Simulation summary

hydroxylated (001) surface of anatase TiO2, carrying 4.7 terminal OH per nm², with 1.6 HF per nm² adsorbed, 1.28 nm² cell by r2SCAN+rVV10 (remark: a rebuilt layer, which a real surface needn't reach; from a provisional projection) -> ⟨ICOHP⟩ of F–Ti bonds, added F bound to 1 Ti -5.40 eV, average covalent bond order ICOBI between F and Ti for newly added F bonded to 1 Ti 0.77